Computed values

When La₁₅Y₄Mg [P4/mmm, #123] is calculated with r²SCAN, the volume per atom is 37.1 Å³/atom.
When La₂AgGa [P4/mmm, #123] is calculated with r²SCAN, the volume per atom is 27.5 Å³/atom.
When Cs₃VO₂S₂ [Imm2, #44] is calculated with r²SCAN+rVV10, the volume per atom is 30.6 Å³/atom.
When Mg2Rh5GeSi2 [P4/mbm] is calculated with r²SCAN, the volume per atom is 14.6 Å³/atom.
We ran r²SCAN on BaSr₂In₂ [P4/mbm, #127] and found that its volume per atom is 37.3 Å³/atom.
We ran r²SCAN on Sr₂Sn₃ [Immm, #71] and found that its volume per atom is 32.8 Å³/atom.
We ran r²SCAN on La₅AgGa₂ [I4/mcm, #140] and found that its volume per atom is 30.5 Å³/atom.
When NaCuZr₂F₁₁ [P1̄, #2] is calculated with r²SCAN, the volume per atom is 14.0 Å³/atom.